{"compound": "Rh12YB6", "space_group": "R-3m", "method": "r2SCAN", "resistivity–mean free path product along the worst axis [×10⁻¹⁶ Ω m²]": 14.5}
{"compound": "Rh8YLa3", "space_group": "R3m", "method": "r2SCAN", "resistivity–mean free path product along the worst axis [×10⁻¹⁶ Ω m²]": 20.9}
{"compound": "TaZr5", "space_group": "Cm", "method": "r2SCAN", "resistivity–mean free path product along the worst axis [×10⁻¹⁶ Ω m²]": 17.3}
{"compound": "Mo2Ti4Si3C3", "space_group": "C2/c", "method": "r2SCAN", "resistivity–mean free path product along the worst axis [×10⁻¹⁶ Ω m²]": 24.6}
{"compound": "LaZrNbN3", "space_group": "P21/m", "method": "r2SCAN", "resistivity–mean free path product along the worst axis [×10⁻¹⁶ Ω m²]": 52.9}
{"compound": "AlPt2Ca", "space_group": "P63/mmc", "method": "r2SCAN", "resistivity–mean free path product along the worst axis [×10⁻¹⁶ Ω m²]": 17.2}
{"compound": "GaZn2Ca8", "space_group": "C2/m", "method": "r2SCAN", "resistivity–mean free path product along the worst axis [×10⁻¹⁶ Ω m²]": 46.7, "current spin polarization [%]": -85}
{"compound": "PdCuAgAu", "space_group": "P4mm", "method": "r2SCAN", "resistivity–mean free path product along the worst axis [×10⁻¹⁶ Ω m²]": 11.3}